## orthorhombic Ag3AsSe4 (Pmn2_1, no. 31)
r2SCAN and r2SCAN+rVV10 results
ε_s: 13